DFT results

We ran HSE12 on Cu2HgGeS2Se2(1 1 0) (Fmm2) (film thickness 8.4 Å) and found that its computed smallest direct gap is 0.444 eV.
When ordered Sn0.8Ge0.2Te(11-20) (R-3m) (film thickness 4.4 Å) is calculated with HSE06, the computed smallest direct gap is 1.000 eV.
When ordered Mg0.5Cd0.5Te(11-20) (R3m) (film thickness 9.2 Å) is calculated with HSE12, the computed smallest direct gap is 2.948 eV.
When a thin film exposing the (100) face of Rb2PBr5 (around 12 Å in thickness, indices relative to the ordered structure's axes) is calculated with HSE12s, the computed smallest direct gap is 3.083 eV.
When HfW2O8 (P-3m1) is calculated with HSE06+D3, the computed smallest direct gap is 5.322 eV.
We ran r²SCAN+D3(BJ) on a 2D form of Sn2PtS6 (C2/m) (2-layer slab) and found that its computed smallest direct gap is 1.990 eV.
We ran LDA on arsenopyrite-type FeAsSe(1 0 0) (film thickness 10.7 Å) and found that its computed smallest direct gap is 0.221 eV. In experiments on bulk FeAsSe (arsenopyrite type, P21/c), the band gap is 0.6 eV (ceramic, thermal gap, from resistivity at 600-900 K, resistivity vs temperature).
When wolframite-type GaTaO4(0 1 0) (film thickness 5.6 Å) is calculated with HISS+SOC (remark: doubtful: the cells may differ in a second way, such as a distortion that only some of them made, so their differences needn't come from the stated change), the computed smallest direct gap is 6.424 eV.
When ordered Sn0.25Si0.25Ge0.5 (Imm2) is calculated with HSEsol, the computed smallest direct gap is 0.210 eV.
We ran HSE06 on Ra2Sn(1 1 1) (Fm-3m) (film thickness 19.6 Å) and found that its computed smallest direct gap is 0.660 eV.
We ran HSEsol+SOC on the (110) surface of CaY2Se4 (Imma) (5.8 Å film) and found that its computed smallest direct gap is 2.898 eV.
We ran LDA on the (001) surface of RbAgS3 (C2/c) (7.0 Å film) and found that its computed smallest direct gap is 1.804 eV.